First-principles data

| formula | space group | case | theory | remark | result |
|---|---|---|---|---|---|
| an extra Ni atom in amorphous HfSiO4 | - | charge +1, mean over cells' lowest sites | r²SCAN | a learned potential made the glass | Bader charge of Ni 0.76 e; total magnetic moment 1 μ_B |
| amorphous SiO2 with one OH group to six Si, containing one interstitial Ni atom | - | q = +1, average of the lowest-energy sites of the cells | r²SCAN | the glass is a bond-switching model | Bader charge of Ni 0.77 e; total magnetic moment 1 μ_B |
| clean NiSi(010) surface (indexed in Pnma with b as the shortest axis) | - | surface Ni atom (bonded to 4 Si, and to C of the adsorbate; 0.2 Å above the adsorbate-free surface's top heavy atom) beside intact adsorbed Cr(CO)6, coverage 0.89 × 10¹⁴ cm⁻² | r2SCAN on r2SCAN+rVV10 geometries | the thin slab distorts; the surface is metastable, as it has a lower form; at best metastable, as a reacted form is lower | Ni Bader charge (ground state) -0.24 e; final-state Bader charge of Ni, including the core-hole charge 0.07 e |
| NbC | Fm-3m, cubic | Ni_i defect | r²SCAN | - | Bader charge on Ni 0.10 e; magnetic moment on the Ni atom 0 μ_B; Ω_rel 14.2 Å3; d_min(Ni-C) 1.95 Å; d_min(Ni-Nb) 2.27 Å |
| bare Cu(111) | - | Ni atom (in C3NiO3; bonded to 3 C, and to 3 Cu of the surface) of the adsorbed product of the step Ni(CO)4 → Ni(CO)3* + CO*, coverage 1.14 per nm² | r2SCAN on r2SCAN+rVV10 geometries | the product may have lower forms | Ni Bader charge (ground state) 0.36 e; final-state Bader charge of Ni, including the core-hole charge 0.46 e; extra electrons in the adsorbate's Bader volumes with the core hole relative to the ground state (overestimate of charge transfer) 0.73 |
| bare Ru(0001) | - | Ni atom (bonded to 4 C, and to 3 Ru of the surface) of intact adsorbed NiCp2, coverage 0.99 per nm² | r2SCAN on r2SCAN+rVV10 geometries | partly dissociated, with a bond stretched by over 18% | Ni Bader charge (ground state) 0.30 e; final-state Bader charge of Ni, including the core-hole charge 0.39 e; extra electrons in the adsorbate's Bader volumes with the core hole relative to the ground state (overestimate of charge transfer) 0.89 |
| single Ni impurity atom in fluorosilicate glass (FSG) (SiOF) with 7% F | - | q = +2, average of the lowest-energy sites of the cells | r²SCAN | the glass is a bond-switching model | Bader charge of Ni 1.39 e; total magnetic moment 2 μ_B |